Simulation summary

When a Si dangling bond (backed by three Si, a model of the Pb1 centre) with N in place of the Si near the interface of SiO2/Si(001) interface (d_int = 0.7 Å (in Si, from interface #2)) is calculated with TASK (remark: one site in one model; one charge is only metastable; the same calculation in HSE06 missed its lab check), the Fermi energy relative to the Si VBM at which charge states 0 and -2 are equally stable is 1.47 eV.

When H_i near the interfaces of the HfO2/SiO2/Si(110) stack (2.7 Å into the amorphous SiO2 from interface 4, the lower (110) face of Si against SiO2, bonded to 1 O at charge +1, bonded to 1 H at charge -1) is calculated with TASK (remark: one site in one model; the defect moves or rebonds away from this site; its depth differs with its charge; the same calculation in HSE06 missed its lab check), the Fermi energy relative to the Si VBM at which charge states +1 and -1 are equally stable is 0.33 eV.

We ran DFT (r2SCAN) on interstitial hydrogen near the interface between Si2N2O and Si(001) (z = 4.5 Å into a-Si2N2O (z = 0 at interface 2), nearest bonded atoms 1 N at q = +1 and 2 Si at q = -1) (remark: one site in one model; one charge is only metastable; its depth differs with its charge; the same calculation in HSE06 missed its lab check) and found that its Fermi energy relative to the Si VBM at which charge states +1 and 0 are equally stable is 3.58 eV and its Fermi energy relative to the Si VBM at which charge states +1 and -1 are equally stable is 1.61 eV.

When an O vacancy near the interface of Hf0.5Zr0.5O2 on SiO2 on Si(001) (4.7 Å into the amorphous Hf0.5Zr0.5O2 from interface 3, the second interface of SiO2 with Hf0.5Zr0.5O2, at a site bonded to 2 Hf + 1 Zr) is calculated with DFT (r2SCAN) (remark: one site in one model; one charge is only metastable; the glass itself may hold the carrier; includes a wider rearrangement of the stack; not converged with the cell's size; a lower structure may be missing; the same calculation in HSE06 missed its lab check), the Fermi energy relative to the Si VBM at which charge states +2 and +1 are equally stable is 1.16 eV.

When a Si dangling bond (Si_3≡Si•) with added Cl near the Al2O3/Si(001) interface (distance from interface 1 0.9 Å, within Si, upper (001) face adjoining Al2O3) is calculated with HISS (remark: one site in one model; one charge is only metastable; a lower structure may be missing; the passivant also bonds to other atoms; the same calculation in HSE06 missed its lab check), the Fermi energy relative to the Si VBM at which charge states 0 and -1 are equally stable is 1.89 eV.

When a regular Si-Si bond near the interface of Si4O5N2 on Si(001) (1.0 Å into the Si from interface 1, at a site bonded to 1 O + 3 Si) is calculated with DFT (r2SCAN) (remark: one site in one model; one charge is only metastable; the same calculation in HSE06 missed its lab check), the Fermi energy relative to the Si VBM at which charge states +2 and 0 are equally stable is -0.81 eV.

When an N dangling bond (backed by two Si) near the interface of Si3N4 on Si(001) (0.7 Å into the Si from interface 1) is calculated with HISS (remark: one site in one model; the same calculation in HSE06 failed its lab check), the Fermi energy relative to the Si VBM at which charge states +1 and -1 are equally stable is 0.16 eV.

We ran DFT (r2SCAN) on V_Si near the HfO2/Si(001) interface (8.5 Å inside the Si from Si/HfO2 interface 1 (top (001) face of Si), site with 4 bonds to Si) (remark: one site in one model; the defect moves or rebonds away from this site; not converged with the cell's size; the same calculation in HSE06 missed its lab check) and found that its Fermi energy relative to the Si VBM at which charge states 0 and -1 are equally stable is 0.44 eV.

When a Si vacancy near the interface of pseudomorphic Si0.5Ge0.5 on Si(001) (3.5 Å into the Si0.5Ge0.5 from interface 1, at a site bonded to 2 Ge + 2 Si) is calculated with hybrid DFT (HSE06) (remark: one site in one model; this method missed its lab check), the Fermi energy relative to the Si VBM at which charge states -1 and -2 are equally stable is 1.02 eV and the energy from the -1/-2 defect level up to the conduction band minimum of silicon is 0.11 eV.

We ran hybrid DFT (HSE06) on H_i near the interfaces of the ZrO2/SiO2/Si(001) stack (1.0 Å into the Si from interface 1, the upper (001) face of Si against SiO2, bonded to 2 Si at charge +1, bonded to 1 Zr at charge -1) (remark: one site in one model; a metastable level; a lower state of another sort isn't counted; this method missed its lab check) and found that its Fermi energy relative to the Si VBM at which charge states +1 and 0 are equally stable is 1.10 eV, its energy from the +1/0 defect level up to the conduction band minimum of silicon is 0.03 eV, its thermodynamic charge-state transition energy (+1/0) measured from the valence band top of amorphous SiO2 is 5.07 eV, its separation between the amorphous SiO2 conduction-band edge and the +1/0 trap level, EC − Et is 2.41 eV, its thermodynamic charge-state transition energy (+1/0) measured from the valence band top of amorphous ZrO2 is 4.19 eV and its separation between the amorphous ZrO2 conduction-band edge and the +1/0 trap level, EC − Et is 0.87 eV.